Simulation summary

AgNCO (P21/m), substitutional antimony impurity at the oxygen site (Sb_O), 1-in-8 replacement by TASK → net spin moment of the cell 0.997 μB
YMn3Al3GaO12 (R-3) by hybrid DFT (HSE06) (remark: not the ground state) → shear modulus (Hill average) 138.4 GPa, Young's modulus (Hill average) 345.9 GPa, largest spin moment on one atom 3.519 μB, energy of mixing from YMn3Al4O12 and YMn3Ga4O12 in the Im-3 structure 3.146 meV/atom, Poisson's ratio (Hill average) 0.249, longitudinal speed of sound in a polycrystal 8.848 km/s